monoclinic ordered LaP0.8Sb0.2 (space group C2/m, no. 12), +0.5% biaxial strain parallel to (001) by DFT (PBEsol) => a 14.32 Å, b 4.298 Å, unit-cell edge length c 10.52 Å, calculated density 5.550 g/cm^3, mean nearest-neighbor separation 2.983 Å, shortest Sb nearest-neighbour distance 3.138 Å
Ge8SiC7 (space group P3m1), at 2 GPa by DFT-LDA => calculated E_gap 0.00 eV
rhombohedral Ti2SiN (space group R-3m, no. 166) by PET-MAD-S 1.6 (machine-learned potential) (remark: without LO-TO splitting) => ω_max(Γ) 586 cm-1
trigonal In4NPAs2 (space group P3m1, no. 156) by MS-PBEl (remark: doubtful: it includes the strain energy of another functional's geometry) => E_f 0.03 eV per atom
orthorhombic SbNO (space group I2_12_12_1, no. 24), uniaxially strained by -4.5% along [001], zero transverse strain by HSE06 hybrid DFT => electron band mass 0.44 m₀
In3As2Sb (space group Immm), +2% biaxial strain in the (001) plane by HISS => calculated E_gap 0.00 eV
trigonal Ru2PtCu4Al3 (space group P3m1, no. 156) by MACE-MPA-0 (machine-learned potential) => bulk modulus K 137 GPa
Cr2AlInSe6 (space group Cm), spins ferromagnetic by TM => largest atomic spin magnetic moment 3.017 μB